Calculated properties

CsC [P31m]
functional: HSE06
calculated widest gap near the Fermi level: 4.084 eV
calculated gap between filled and empty levels: 4.084 eV

Sn₂InSbSe₅ [P2₁], Bi-on-Sn substitution (2-fold site), 1 out of 8
functional: LDA
calculated widest gap near the Fermi level: 0.571 eV
calculated gap between filled and empty levels: 0.000 eV

AgNCO [P2₁/m]
functional: HSEsol
calculated widest gap near the Fermi level: 3.324 eV
calculated gap between filled and empty levels: 3.324 eV

ScInGaN₃ [Cc], Y-on-Sc substitution, 1 out of 6
functional: HSE06
calculated widest gap near the Fermi level: 3.152 eV
calculated gap between filled and empty levels: 3.152 eV

Pb₂O₃ [R3̄]
functional: GW (G0W0 from r²SCAN)
calculated widest gap near the Fermi level: 1.895 eV
calculated gap between filled and empty levels: 1.895 eV

GeSi₁₁ [R3]
functional: HSE06
calculated widest gap near the Fermi level: 0.955 eV
calculated gap between filled and empty levels: 0.955 eV

Sc₂S₃ [Fddd], Si-on-S substitution (site 2 of 2), 1 out of 24
functional: r²SCAN+D3(BJ)
calculated widest gap near the Fermi level: 0.435 eV
calculated gap between filled and empty levels: 0.435 eV
lab value: undoped Sc2S3 (Fddd): band gap 2.8 eV

pyrite-type SiN₂, Mg-on-Si substitution, 1 out of 16
functional: SOGGA
calculated widest gap near the Fermi level: 4.718 eV
calculated gap between filled and empty levels: 0.000 eV